Calculated properties

According to r2SCAN+rVV10, a potassium interstitial in MgHg2Se2S (Cmc21) has a volume occupied by a single inserted K atom of 30.2 Å³ and a Δμ_tot of the cell upon incorporation of a single K atom of 0.00 Bohr magnetons.
At the r2SCAN level, a potassium interstitial in n = 3 Ruddlesden–Popper Sr4Ti3O10 shows a volume occupied by a single inserted K atom of 15.3 Å³ and a Δμ_tot of the cell upon incorporation of a single K atom of 0.00 Bohr magnetons.
According to r2SCAN, a potassium interstitial in zincblende GeSi has a volume occupied by a single inserted K atom of 27.1 Å³ and a Δμ_tot of the cell upon incorporation of a single K atom of 0.00 Bohr magnetons.
According to r2SCAN+rVV10, a potassium interstitial in Mg2TeSe (R3m) has a volume occupied by a single inserted K atom of 39.4 Å³ and a Δμ_tot of the cell upon incorporation of a single K atom of 0.00 Bohr magnetons.